Computed values

With PET-OMat-S (machine-learned potential), we obtain for 6H-carborundum (P6₃mc) (initial structure: P63mc, variant 2) a ΔE relative to P63mc (form 1) of 1.68 meV/atom.

Calculations on wurtzite zinc monosulfide (P6₃mc) (input structure: wurtzite (B4)) with Stillinger-Weber (force field) yield a ΔE relative to P63mc (form 1) of 0.00 meV/atom.